First-principles data

At the r2SCAN+rVV10 level, a bilayer of α-In2Se3-type In2S3 (fourfold side down) on α-In2Se3-type In2S3 (fourfold side up) with its upper layer shifted 1/6 of the cell's long diagonal from AcBbA AbBcA stacking (at +4% biaxial strain, sites lettered from the bottom, anions in capitals, AcBbA BcCaB is at 1/3) (remark: not checked against measurements) shows a bilayer energy minus that of the AcBbA BcCaB stacking order of 68.69 meV per unit cell, an interlayer distance between facing atomic planes of 3.257 angstrom and an electrostatic potential offset between vacuum plateaus (top minus bottom) of -2.8 mV.
At the LAK on r2SCAN geometries level, an O atom (bonded to 3 In; 3.38 Å from the defect) at an O vacancy (charge +2; the missing O was bonded to 3 In; nearest metals In at 2.4 Å, In at 2.6 Å, In at 2.8 Å, In at 2.8 Å and Ga at 2.9 Å) in amorphous indium gallium oxide with an atomic In:Ga ratio of 3:1 (remark: such values missed their lab check; a learned potential made the glass) shows a ¹⁷O quadrupolar coupling constant C_Q of 4.16 MHz.